monoclinic TiTaMo in C2/m
functional: r2SCAN+rVV10
spectral bandwidth of optical hyperbolicity: 0.00 eV
CIELAB chroma: 3
CIELAB lightness: 79
a* (+ red, − green): 2
CIELAB yellow-blue coordinate b*: 3
smallest principal plasma frequency ħω_p: 3.81 eV

monoclinic V₃O₇(OH) in P2₁/m
functional: r2SCAN+rVV10
remark: without LO-TO splitting
highest phonon wavenumber at q = 0 (without LO–TO splitting): 3678 1/cm

Ag2GeTe2Se in Imm2
functional: r2SCAN meta-GGA
shear modulus of elasticity: 13 GPa
Young modulus: 35 GPa

Rb3TeSe2 in P-62m, (10-11) surface
functional: r2SCAN+rVV10
remark: may be polar
surface energy γ: 0.30 J/m²